Relaxed structures from a DFT study of O on S's site in Ge4SeS3 (P-1)

They can include metastable forms and reference structures, such as a clean host or a free molecule. Learned potentials proposed many of the starting structures, and made any amorphous part.

A periodic cell (Ge32OS23Se8, charge +1, net moment 1 μB), relaxed in DD-RSH-CAM with forces of up to 0.19 eV/Å left:
64
Lattice="2.3529 -11.3034 -0.0003 -11.5463 -0.0593 -0.0006 -3.515 2.8268 -10.6645" pbc="T T T"
Ge -2.273 -1.752 -9.467
Ge -8.08 -1.737 -9.468
Ge -12.521 -7.412 -9.433
Ge -6.937 -7.369 -9.427
Ge -10.305 -4.605 -9.358
Ge -11.467 1.031 -9.389
Ge -5.695 0.976 -9.364
Ge -4.595 -4.553 -9.309
S -3.397 -7.85 -9.11
S -9.277 -7.846 -9.066
S -6.95 -4.944 -9.054
S -10.435 -2.186 -9.078
S -4.653 -2.178 -9.097
S -13.88 0.603 -9.148
S -8.095 0.697 -9.119
S -12.682 -5.029 -9.026
S -9.787 -5.029 -6.997
S -4.023 -4.977 -7.021
Se -7.574 -2.095 -6.96
S -10.943 0.639 -7.036
S -5.152 0.669 -7.029
Se -0.615 -7.794 -6.92
Se -6.409 -7.749 -6.947
Se -1.77 -2.118 -6.935
Ge -2.761 0.986 -6.797
Ge -9.65 -7.423 -6.673
Ge -3.925 -7.345 -6.672
Ge -7.43 -4.632 -6.668
Ge -10.79 -1.758 -6.702
Ge -5.07 -1.723 -6.703
Ge -8.576 1.006 -6.739
Ge -1.63 -4.661 -6.646
Ge -2.957 -1.231 -4.313
Ge -7.727 -6.76 -3.969
Ge -11.107 -3.965 -3.991
Ge -5.353 -3.843 -3.997
Ge -8.919 -1.096 -4.049
Ge -9.977 -9.542 -3.851
Ge -2.026 -6.794 -3.913
S -2.934 -3.549 -3.758
Se -12.081 -0.792 -3.753
Se -6.422 -0.723 -3.823
Ge -3.304 -9.51 -3.696
Se -11.017 -6.493 -3.743
Se -5.197 -6.39 -3.746
S -8.746 -3.501 -3.714
S -7.604 -9.16 -3.648
O -1.725 -10.164 -2.819
S -3.739 -0.257 -2.059
S -9.259 -0.694 -1.653
S -4.525 -9.143 -1.606
S -8.092 -6.289 -1.607
S -2.345 -6.241 -1.594
S -5.791 -3.488 -1.625
S -0.01 -3.546 -1.613
S 1.298 -9.116 -1.417
Ge -8.205 -3.883 -1.36
Ge -2.424 -3.831 -1.388
Ge -6.025 -1.078 -1.363
Ge -6.941 -9.58 -1.333
Ge -10.443 -6.746 -1.252
Ge -4.689 -6.739 -1.253
Ge -11.607 -1.191 -1.268
Ge -0.879 -9.6 -0.516
